6H-ZnS (P63mc): theory against experiment

Lattice constant c
- calculated, DFT-HSE06: 18.8 Å
- calculated, DFT (LDA): 18.38 Å
- calculated, DFT-r2SCAN: 18.69 Å
- calculated, DFT-PBEsol: 18.58 Å
- calculated, DFT-PBE: 18.87 Å
- measured: 18.72 Å (6H)
- measured: 18.71 Å (6H)
- measured: 18.73 Å (6H)
- measured: 18.69 Å (6H)